| compound | case | method | remark | isotropic ⁶⁹Ga hyperfine coupling a [MHz] | axial ⁶⁹Ga hyperfine coupling b (A∥ = a + 2b) [MHz] |
|---|---|---|---|---|---|
| wurtzite gallium(III) nitride | manganese substituting for gallium (MnGa), charge +1, spin 3/2, about Cs symmetry, nucleus: Ga with 4 N at 1.93 to 2.01 Å, 3.21 Å from the atom with the most spin | PBEsol on HSE06 geometries | the isotropic part lacks core polarization | 16.7 | 1.37 |
| monoclinic gallium(III) oxide | germanium-magnesium pair (GeGa–MgGa), charge +1, spin 1/2, on the Ga site with 4 O at a mean 1.84 Å and the Ga site with 6 O at a mean 2.00 Å, about C1 symmetry, nucleus: Ga with 4 O at 1.82 to 1.90 Å, 1.9 Å from the atom with the most spin, the lower in isotropic coupling's size of 2 such | DD-PBE0 on HSE06 geometries | the isotropic part lacks core polarization | -55.7 | -0.72 |